[MACE-MPA-0 (machine-learned potential)] NiAs-type magnesium telluride in P63/mmc, Re-for-Mg substitution, sublattice concentration 1/18: substitution energy = 4.00 eV
[r²SCAN-L] MgBi2O6 in P42/mnm, Co-for-Bi substitution, sublattice concentration 1/8 (remark: doubtful: it includes the strain energy of another functional's geometry): substitution energy = 1.71 eV
[GGA-PBEsol] ScIn3GaN5 in Imm2, Ge substituting for In (site 1 of 3), 1 in 15: substitution energy = -0.50 eV
[r²SCAN+rVV10] Cr3MnGa2 in P4mm, Sn-for-Ga substitution (next to 6 Cr, 4 Ga and 4 Mn), sublattice concentration 1/8: substitution energy = 1.26 eV
[PET-OMAD-S (machine-learned potential)] Y6CuSe3S2 in C2/m, C-for-S substitution, sublattice concentration 1/8: substitution energy = 3.44 eV
[HSE] ZrPd2O6 in P-31m, Pt substituting for Pd, 1 in 6: substitution energy = -0.67 eV
[SevenNet-l3i5 (machine-learned potential)] cubic zinc sulphide, Si-for-Zn substitution, sublattice concentration 1/16: substitution energy = 2.18 eV
[r²SCAN+rVV10] L12 PdCu3 in Pm-3m, Cr substituting for Pd, 1 in 8: substitution energy = 1.08 eV
[vdW-DF-cx] B1 zinc oxide, Sn-for-Zn substitution, sublattice concentration 1/27 (remark: doubtful: it includes the strain energy of another functional's geometry): substitution energy = 2.31 eV
[revTPSS] SnPtS3Te in P3m1, P-for-S substitution (site 2 of 3), sublattice concentration 1/12 (remark: doubtful: it includes the strain energy of another functional's geometry): substitution energy = 0.51 eV
[GAM] Y5C in R-3m, P substituting for C, 1 in 4 (remark: doubtful: it includes the strain energy of another functional's geometry): substitution energy = -2.01 eV
[r²SCAN] CoNi2Cu2Al5 in P4mm, In-for-Al substitution (next to 6 Al, 4 Co and 4 Cu), sublattice concentration 1/20: substitution energy = 1.56 eV
[HSE] HfZr4CN4 in I4mm, Ti substituting for Zr (site 3 of 4), 1 in 20: substitution energy = 0.48 eV
[r²SCAN+SOC] ordered Ga0.8Al0.2Sb in F222, Ge-for-Sb substitution (site 3 of 3), sublattice concentration 1/15 (remark: doubtful: it includes the strain energy of another functional's geometry): substitution energy = 0.24 eV
[BLYP] AuInBi in C2/m, Sn substituting for Bi, 1 in 8 (remark: doubtful: it includes the strain energy of another functional's geometry): substitution energy = 0.08 eV
[MACE-MPA-0 (machine-learned potential)] lutetium pyrosilicate (Lu2Si2O7) in C2/m, Re-for-Si substitution, sublattice concentration 1/6: substitution energy = 6.86 eV